At the WC level, Ti2SnN in R3m shows a DOS within ~0.2 eV of EF of 0.615 states/eV per atom and an avg. Fermi velocity vF of 3.591 10⁵ m/s.

According to r2SCAN, Au2GeO3 in Cc has a ΔHf of -0.69 eV per atom.

According to r2SCAN, chalcopyrite magnesium silicon arsenide ((001) in-plane biaxial strain of -3%) has an energy relative to the unstrained structure of 10.78 meV atom⁻¹ and an average in-plane normal stress (+ tensile, − compressive) of -2.547 GPa.

According to HSE06, Ir3RbCs2S6 in Cm has a ΔHf of -0.81 eV per atom.

According to PBEsol, ScLiSTe in P3m1 (remark: doubtful) has a static εr of 15.9.

According to rev-vdW-DF2, Ba3Ti2S6 in I4/mmm (+1% biaxial strain in the (001) plane) has a theoretical band gap Eg of 0.00 eV.

At the PBEsol level, Au2PtMg3 in P4/mmm shows a bulk modulus of 104 GPa.

At the HSE06 level, palladium diantimonide (PdSb2) in Pnnm (-1.2% uniaxial strain parallel to [010]) shows a lowest optical phonon frequency at Γ (imaginary shown as negative) of 71.35 cm^-1.

At the r2SCAN level, InPd3 in Pm-3m (+1.6% uniaxial strain parallel to [110]) shows a ρ_calc of 11.24 g/cm^3, an average distance from each atom to its closest neighbor of 2.819 Å, a shortest Pd–neighbor distance in the first coordination shell of 2.819 Å, a d_max from Pd to its first coordination shell of 2.873 Å and a mean lateral strain ε_lat of -0.623 %.

According to SevenNet-0 (machine-learned potential), Ta3Nb3Ir2 in Pmm2 has a ΔHf of -0.43 eV per atom.

At the PBEsol level, MoNb3 in Fm-3m shows a DOS within ~0.2 eV of EF of 1.049 states/eV per atom, an avg. Fermi velocity vF of 5.901 10⁵ m/s, a Drude plasma energy ħω_p averaged over directions of 8.758 eV and a ρ × λ (directional average) of 4.858 10⁻¹⁶ Ω m².

At the OFR2 level, Ti2Ru2CN in Pm shows a theoretical band gap Eg of 0.00 eV.

According to r2SCAN, InScCu4 in F-43m (remark: without LO-TO splitting) has a highest phonon wavenumber at q = 0 (without LO–TO splitting) of 305 cm^-1.

At the PET-OMat-S (machine-learned potential) level, In2GaBi3 in I-4m2 (remark: without LO-TO splitting) shows a highest phonon wavenumber at q = 0 (without LO–TO splitting) of 161 cm^-1.

At the HISS level, PbMn3 in Pm-3m (remark: not the ground state) shows a theoretical band gap Eg of 0.00 eV.

At the BEEF-vdW level, FeTl3 in P42/mnm shows a theoretical band gap Eg of 0.00 eV.

According to r2SCAN, MoTiGe4 in Cmmm has a ρ_calc of 7.794 g/cm^3, an average distance from each atom to its closest neighbor of 2.707 Å, a lattice constant a of 4.726 Å, a lattice parameter b of 8.324 Å, a lattice constant c of 4.704 Å and a mean distance between the titanium site and the 10 closest atoms of 2.734 Å.

At the MACE-MPA-0 (machine-learned potential) level, Ba4SnSiO8 in Pm shows a volume of 19.6 Å3/atom.

According to PBEsol, SnTaBa2O6 in P4/mmm (+1.5% uniaxial strain parallel to [110]) has a volume of 14.5 Å3/atom.

According to LAK, PbGe in P3m1 has a DOS within ~0.2 eV of EF of 0.359 states/eV per atom.

At the PBEsol level, Hf4N in Cmmm shows a ΔHf of -0.78 eV per atom.

At the r2SCAN level, Sn2Ge2S3Se in Cm (-1% biaxial strain in the (001) plane) (remark: doubtful: it relaxed to a cell whose proportions differ from the given one's by over 8%) shows an energy relative to the unstrained structure of 0.722 meV atom⁻¹ and an average in-plane normal stress (+ tensile, − compressive) of -0.487 GPa.

At the HSE06 level, cubic titanium monocarbide (-0.75% uniaxial strain parallel to [001]) shows a theoretical band gap Eg of 0.00 eV.

According to PET-OMat-S (machine-learned potential), MoTi7 in P4/mmm has a volume of 16.9 Å3/atom.

According to PBEsol, Ag5Zr in P4/mmm has a DOS within ~0.2 eV of EF of 0.457 states/eV per atom, a VRH shear modulus G of 34.47 GPa, a Hill-averaged Young's modulus of 94.12 GPa, a single-crystal elastic constant C11 of 159.0 GPa, a single-crystal elastic constant C12 of 82.00 GPa and a single-crystal elastic constant C13 of 104.3 GPa.

According to GFN1-xTB (tight binding), NaAg4Cl5 in I4/mmm (+1.5% uniaxial strain along [001]) has an energy relative to the unstrained structure of 1.075 meV atom⁻¹ and a uniaxial stress σ (positive in tension) of 1.069 GPa.

According to MS-B86bl, ZrPd2P2 in P-3m1 has a ΔHf of -0.84 eV per atom.

Experiment gives BiFeO3 (perovskite) a saturation moment per atom of 0.01 μB (in a saturating field, 5 K, weak ferromagnetism of canted antiferromagnet, epitaxial film, SQUID magnetometry). According to PBEsol+SOC, rhombohedral BiFeO3 in R3c (-2% biaxial strain in the (10-10) plane) has a net spin moment of 0.00 μ_B/atom.

At the PET-MAD-S 1.6 (machine-learned potential) level, Sn7C in P-43m (+4.5% shear, axes [001] and [110]) (remark: without LO-TO splitting) shows a highest phonon wavenumber at q = 0 (without LO–TO splitting) of 461 cm^-1.

According to HSE06, ordered YHf0.5Ti0.5NO2 in C2 has a theoretical band gap Eg of 3.34 eV.

At the r2SCAN level, Cd2Cs2SPo2 in C2/m shows an electron effective mass of 0.18 mₑ.

At the rev-vdW-DF2 level, GeS2 in P42/nmc shows a theoretical lowest direct bandgap of 1.044 eV.